Calculated properties

[PBEsol on r2SCAN+rVV10 geometries] free-standing wurtzite (P6_3mc) GaN(0001) slab with 7 cation layers, 2×2 cell of 35 Å², terminated by 3 OH⁻ (positive face) and 3 H⁺ (negative face), with 1 Ga replaced by In in the surface cation layer at the negative face (remark: not checked against measurements): solution energy (taking up wurtzite InN and giving off wurtzite GaN) = 0.485 eV per In